DFT results

Sm3NiAlS7 (P63), at 300 K by r2SCAN → 50% thermal conductivity accumulation frequency at 100 nm grain size 45 cm⁻¹, 90% thermal conductivity accumulation frequency at 100 nm grain size 108 cm⁻¹
Ba3MnNb2O9 (P-3m1), at 300 K by r²SCAN+U → 50% thermal conductivity accumulation frequency at 100 nm grain size 100 cm⁻¹, 90% thermal conductivity accumulation frequency at 100 nm grain size 296 cm⁻¹
HgAl2Se4 (Fd-3m), at 300 K by r2SCAN → 50% thermal conductivity accumulation frequency at 100 nm grain size 59 cm⁻¹, 90% thermal conductivity accumulation frequency at 100 nm grain size 148 cm⁻¹
CeZnPO (R-3m), at 600 K by r2SCAN → 50% thermal conductivity accumulation frequency at 100 nm grain size 71 cm⁻¹, 90% thermal conductivity accumulation frequency at 100 nm grain size 129 cm⁻¹